Calculated properties

Calculations on trigonal Li4B3N3Te2 [P321] with r2SCAN yield an electron effective mass m* of 0.76 m0. Calculations on tetragonal Rb2HgF4 [I4/mmm] with r2SCAN yield an electron effective mass m* of 0.65 m0. With r2SCAN+rVV10, we obtain for orthorhombic HgZn2F6 [Pnma] an electron effective mass m* of 0.46 m0. Calculations on scheelite CaWO4 with r2SCAN yield an electron effective mass m* of 3.93 m0.